TaVMn4Ga2 (I4/mmm) | LDA (remark: doubtful: it includes the strain energy of another functional's geometry) | energy of formation 0.00 eV per atom
Cu2AgPt (Fm-3m, no. 225) | r²SCAN | energy of formation -0.06 eV per atom
PtLa2Ba (R3m, no. 160) | BEEF-vdW | energy of formation -0.54 eV per atom
Ba3P2O8 (R-3m, no. 166) | WC (remark: doubtful: it includes the strain energy of another functional's geometry) | energy of formation -2.91 eV per atom [experimental value: formation enthalpy = -998 kcal/mol (298 K)]
AlCs2Cl5 (P4/mmm, no. 123) | HSE06 | energy of formation -1.94 eV per atom
ZnHfAl (I4mm, no. 107) | r²SCAN | energy of formation -0.24 eV per atom
PtLiH (P4/mmm, no. 123) | LDA | energy of formation -0.51 eV per atom
Ga2B4N3P3 (C222, no. 21) | r²SCAN | energy of formation -0.29 eV per atom
Ba4As2ClBr (P2/m, no. 10) | HSE06 | energy of formation -1.86 eV per atom
InPbTe (R-3m) | rVV10 | energy of formation -0.04 eV per atom
HfMnF6 (R-3, no. 148) | r²SCAN | energy of formation -3.63 eV per atom
SnSi3 (Imm2) | vdW-DF3-opt1 | energy of formation 0.13 eV per atom